1. LaNbO4 in I41/amd, #141: r2SCAN formation energy -3.35 eV per atom
2. NiZnAs in F-43m, #216: RPA@r2SCAN formation energy -0.25 eV per atom
3. MgCd2HgTe4 in P3m1, #156: r2SCAN formation energy -0.59 eV per atom
4. FrRbSeS3 in Cm: r2SCAN (remark: doubtful: it relaxed to a cell whose proportions differ from the given one's by over 8%) formation energy -0.70 eV per atom
5. ordered CdS0.8Te0.2 in R3m, #160: LDA formation energy -0.59 eV per atom
6. BaSe2Te in Cc, #9: r2SCAN (remark: doubtful: it relaxed to a cell whose proportions differ from the given one's by over 8%) formation energy -1.13 eV per atom
7. CdMg3ZnSTe4 in Cm, #8: LDA (remark: doubtful: it includes the strain energy of another functional's geometry) formation energy -0.72 eV per atom
8. KTlPb2Br6 in R3: r2SCAN formation energy -1.34 eV per atom
9. ordered La3As0.5P1.5 in Cm, #8: PBEsol formation energy -1.19 eV per atom
10. SrZnGa4 in P6/mmm, #191: HSE06 formation energy -0.24 eV per atom
11. LaScGe2 in Amm2: MACE-MPA-0 (machine-learned potential) formation energy -0.73 eV per atom
12. Hf3C2N in I4/mmm: r2SCAN+rVV10+SOC formation energy -1.49 eV per atom
13. AuMnSb in P4/nmm, #129: r2SCAN (remark: not the ground state; doubtful) formation energy 0.04 eV per atom
14. CdHg2MgS4 in Cm: r2SCAN formation energy -0.73 eV per atom
15. KNaPH in P3m1, #156: PBEsol formation energy -0.33 eV per atom
16. AgInSSe in I212121, #24: WC (remark: doubtful: it includes the strain energy of another functional's geometry) formation energy -0.40 eV per atom